At the DFT-PBEsol level, the (1 0 0) surface plane of TaRuAu (I4mm, tetragonal) (13.2 Å thick layer) shows a work function of 4.23 eV.